| compound | symmetry | system | method | result | measured |
|---|---|---|---|---|---|
| MgCu$_5$ | P$\bar{6}$2m, No. 189 | - | r2SCAN | crystallographic density D$_x$ 7.574 g/cc; mean nearest-neighbour (NN) spacing 2.551 Å; lattice parameter along the a axis 4.540 Å; lattice constant c 4.201 Å; average distance from the Cu site to its 12 nearest neighbors 2.601 Å | - |
| Pb$_2$Si$_7$C | R3m, No. 160 | - | r2SCAN | crystallographic density D$_x$ 4.825 g/cc; mean nearest-neighbour (NN) spacing 2.283 Å; lattice parameter along the a axis 3.911 Å; lattice constant c 48.55 Å; average distance from the Pb site to its 4 nearest neighbors 2.525 Å | - |
| Mg5Hg3 | Cmmm | - | r2SCAN | crystallographic density D$_x$ 7.261 g/cc; mean nearest-neighbour (NN) spacing 2.926 Å; lattice parameter along the a axis 7.662 Å; b 9.390 Å; lattice constant c 4.599 Å; mean first-shell distance at the Hg site 3.169 Å | - |
| TaW$_2$ | Fd$\bar{3}$m, No. 227 | - | r2SCAN | crystallographic density D$_x$ 17.59 g/cc; mean nearest-neighbour (NN) spacing 2.788 Å; lattice parameter along the a axis 7.456 Å; average distance from the W site to its 6 nearest neighbors 2.636 Å | - |
| ordered CsMgZn$_3$As$_{1.5}$P$_{1.5}$ | Fmm2, No. 42 | Fmm2 order with 57% unlike pairs | HSE06 | crystallographic density D$_x$ 4.537 g/cc; mean nearest-neighbour (NN) spacing 2.651 Å; lattice parameter along the a axis 8.316 Å; b 8.500 Å; lattice constant c 21.21 Å | - |
| LaRu$_2$CP | Cmcm, No. 63 | - | PBEsol | crystallographic density D$_x$ 8.374 g/cc; mean nearest-neighbour (NN) spacing 2.154 Å; lattice parameter along the a axis 3.923 Å; b 10.91 Å; lattice constant c 7.115 Å; average distance from the La site to its 4 nearest neighbors 2.701 Å | - |
| MgAu$_2$Ga | Fm$\bar{3}$m, No. 225 | +1.6% biaxial strain in the (001) plane | r2SCAN | crystallographic density D$_x$ 11.96 g/cc; mean nearest-neighbour (NN) spacing 2.803 Å; shortest center-to-vertex distance in the Mg coordination polyhedron 2.803 Å; distance from Mg to its farthest first-shell neighbor 2.803 Å; strain perpendicular to the (001) plane -3.246 % | - |
| MnNi$_6$Cu | P4/mmm, No. 123 | - | r2SCAN | crystallographic density D$_x$ 8.929 g/cc; mean nearest-neighbour (NN) spacing 2.481 Å; lattice parameter along the a axis 3.517 Å; lattice constant c 7.075 Å; average distance from the Mn site to its 12 nearest neighbors 2.502 Å | - |
| Sr$_2$Pd$_4$As$_3$Pb | P$\bar{4}$m2, No. 115 | - | r2SCAN | crystallographic density D$_x$ 8.102 g/cc; mean nearest-neighbour (NN) spacing 2.716 Å; lattice parameter along the a axis 4.460 Å; lattice constant c 10.64 Å; average distance from the Pb site to its 4 nearest neighbors 2.729 Å | - |
| Ta$_4$MnRu | Pmmn, No. 59 | - | r2SCAN | crystallographic density D$_x$ 15.20 g/cc; mean nearest-neighbour (NN) spacing 2.688 Å; lattice parameter along the a axis 3.151 Å; b 4.504 Å; lattice constant c 13.54 Å; mean first-shell distance at the Ta site 2.928 Å | - |
| AgAu$_4$PdSn$_2$ | Pm, No. 6 | Pm order with 67% unlike pairs | r2SCAN | crystallographic density D$_x$ 13.69 g/cc; mean nearest-neighbour (NN) spacing 2.792 Å; lattice parameter along the a axis 6.893 Å; b 6.765 Å; lattice constant c 10.22 Å; lattice angle β of the conventional cell 108.9 degrees | - |
| FeRuPt$_4$Ni$_4$ | P4mm, No. 99 | - | r2SCAN | crystallographic density D$_x$ 14.93 g/cc; mean nearest-neighbour (NN) spacing 2.584 Å; lattice parameter along the a axis 2.706 Å; lattice constant c 17.80 Å; average distance from the Ru site to its 12 nearest neighbors 2.711 Å | - |
| ZnIn4P4O | R3m | - | r2SCAN | crystallographic density D$_x$ 4.746 g/cc; mean nearest-neighbour (NN) spacing 2.385 Å; lattice parameter along the a axis 4.077 Å; lattice constant c 48.45 Å; average distance from the O site to its 4 nearest neighbors 2.337 Å | - |
| ScAuSn | P$\bar{6}$2m, No. 189 | - | r2SCAN | crystallographic density D$_x$ 9.455 g/cc; mean nearest-neighbour (NN) spacing 2.785 Å; lattice parameter along the a axis 7.324 Å; lattice constant c 4.090 Å; average distance from the Sn site to its 10 nearest neighbors 3.060 Å | - |
| Sc$_3$IrRhPb | I4/mmm, No. 139 | - | r2SCAN | crystallographic density D$_x$ 9.075 g/cc; mean nearest-neighbour (NN) spacing 2.839 Å; lattice parameter along the a axis 4.509 Å; lattice constant c 22.94 Å; average distance from the Pb site to its 12 nearest neighbors 3.283 Å | - |
| VCo$_4$Ga$_3$ | Cmmm, No. 65 | Cmmm order with 33% unlike pairs | r2SCAN | crystallographic density D$_x$ 8.782 g/cc; mean nearest-neighbour (NN) spacing 2.448 Å | - |
| In2Ga2Te3O3 | Cm | - | r²SCAN+D3(BJ) | crystallographic density D$_x$ 5.859 g/cc; mean nearest-neighbour (NN) spacing 2.179 Å; lattice parameter along the a axis 22.32 Å; b 3.180 Å; lattice constant c 6.451 Å; lattice angle β of the conventional cell 97.97 degrees | - |
| Au$_3$AgBi$_2$In$_2$ | Fmmm, No. 69 | - | PBEsol | crystallographic density D$_x$ 12.85 g/cc; mean nearest-neighbour (NN) spacing 2.957 Å; lattice parameter along the a axis 8.995 Å; b 9.287 Å; lattice constant c 16.66 Å | - |
| NbSnPtTe$_6$ | R3, No. 146 | - | r²SCAN+rVV10 | crystallographic density D$_x$ 7.411 g/cc; mean nearest-neighbour (NN) spacing 2.746 Å; lattice parameter along the a axis 7.194 Å; lattice constant c 17.58 Å; average distance from the Te site to its 3 nearest neighbors 2.847 Å | - |
| CoCrSb | Pnma | - | PBEsol | crystallographic density D$_x$ 8.802 g/cc; mean nearest-neighbour (NN) spacing 2.500 Å; lattice parameter along the a axis 5.342 Å; b 3.599 Å; lattice constant c 9.134 Å; average distance from the Co site to its 15 nearest neighbors 2.952 Å | - |
| In$_3$GaAl$_2$N$_6$ | P1, No. 1 | - | r2SCAN | crystallographic density D$_x$ 5.892 g/cc; mean nearest-neighbour (NN) spacing 1.961 Å; lattice parameter along the a axis 6.617 Å; b 6.673 Å; lattice constant c 8.764 Å | - |
| SnTe$_3$ | Cmcm, No. 63 | - | r²SCAN+rVV10 | crystallographic density D$_x$ 6.543 g/cc; mean nearest-neighbour (NN) spacing 3.077 Å; lattice parameter along the a axis 4.351 Å; b 26.88 Å; lattice constant c 4.354 Å; minimum nearest-neighbour distance for Sn 3.074 Å | - |
| NiSi | Pmmm, No. 47 | - | r2SCAN | crystallographic density D$_x$ 6.592 g/cc; mean nearest-neighbour (NN) spacing 2.452 Å | NiSi (B31 (MnP type), Pnma): density 5.86 g/cm³ |
| SnZr$_3$S$_4$Se$_4$ | P3m1, No. 156 | - | r²SCAN+D3(BJ) | crystallographic density D$_x$ 4.723 g/cc; mean nearest-neighbour (NN) spacing 2.586 Å; lattice parameter along the a axis 7.493 Å; lattice constant c 6.049 Å; average distance from the Sn site to its 6 nearest neighbors 2.654 Å | - |
| CsLiWO4 | I-4 | - | PBEsol | crystallographic density D$_x$ 4.230 g/cc; mean nearest-neighbour (NN) spacing 2.009 Å; lattice parameter along the a axis 5.973 Å; lattice constant c 8.531 Å; average distance from the Cs site to its 4 nearest neighbors 3.148 Å | - |
| Ti$_{10}$Zn$_8$GaGe | I4/mmm, No. 139 | - | r2SCAN | crystallographic density D$_x$ 6.243 g/cc; mean nearest-neighbour (NN) spacing 2.761 Å; lattice parameter along the a axis 3.974 Å; lattice constant c 38.54 Å; average distance from the Ge site to its 12 nearest neighbors 2.777 Å | - |
| SnSTe | Pmna, No. 53 | - | r²SCAN+rVV10 | crystallographic density D$_x$ 5.115 g/cc; mean nearest-neighbour (NN) spacing 2.710 Å; lattice parameter along the a axis 3.902 Å; b 6.655 Å; lattice constant c 13.92 Å | - |
| Mg$_7$Sn | Fm$\bar{3}$m, No. 225 | +3% biaxial strain in the (001) plane | r2SCAN | crystallographic density D$_x$ 2.614 g/cc; mean nearest-neighbour (NN) spacing 3.157 Å; shortest center-to-vertex distance in the Mg coordination polyhedron 3.157 Å; distance from Mg to its farthest first-shell neighbor 3.262 Å; strain perpendicular to the (001) plane -3.743 % | - |
| CoNi$_5$ | Cmmm, No. 65 | - | PBEsol | crystallographic density D$_x$ 9.403 g/cc; mean nearest-neighbour (NN) spacing 2.437 Å; lattice parameter along the a axis 3.459 Å; b 10.39 Å; lattice constant c 3.464 Å; average distance from the Ni site to its 12 nearest neighbors 2.449 Å | - |
| Ge$_2$TiSnO$_6$ | Fm$\bar{3}$m, No. 225 | - | r2SCAN | crystallographic density D$_x$ 5.546 g/cc; mean nearest-neighbour (NN) spacing 2.106 Å; lattice parameter along the a axis 7.875 Å; average distance from the Ge site to its 12 nearest neighbors 2.785 Å | - |
| HfNbCoSi2 | I-4m2 | - | PBEsol | crystallographic density D$_x$ 8.398 g/cc; mean nearest-neighbour (NN) spacing 2.487 Å; lattice parameter along the a axis 3.583 Å; lattice constant c 11.90 Å; average distance from the Nb site to its 8 nearest neighbors 2.781 Å | - |
| TaRuCoNi | Pmmm, No. 47 | - | PBEsol | crystallographic density D$_x$ 13.11 g/cc; mean nearest-neighbour (NN) spacing 2.608 Å; lattice parameter along the a axis 3.663 Å; b 3.714 Å; lattice constant c 3.722 Å; average distance from the Ni site to its 12 nearest neighbors 2.616 Å | - |